## two-atom system of uncharged Y and I in free space, lowest state found, V(r)/(Z_1Z_2e²/4πε_0r)
scalar-relativistic r2SCAN results
remark: not checked against measurements
interatomic screening function at 1.4 Å separation: 0.00285
interatomic screening function at 1.5 Å separation: 0.00214
interatomic screening function at 1.6 Å separation: 0.00157
interatomic screening function at 1.8 Å separation: 0.000746
interatomic screening function at 2 Å separation: 0.000241
interatomic screening function at 2.2 Å separation: -5.73e-05

## IGZO (InGaZnO4) (P2/m), N in an interstitial position (N_i), Ga and Zn arranged in rows, +2 charge state, total spin 1/2, symmetry close to Cs
DD-PBE0 on HSE06 geometries results
total spin population on the Ga atoms: 0.00 electrons
total spin population on the In atoms: 0.01 electrons
total spin population on the N atoms: 0.68 electrons
total spin population on the O atoms: 0.31 electrons
total spin population on the Zn atoms: 0.01 electrons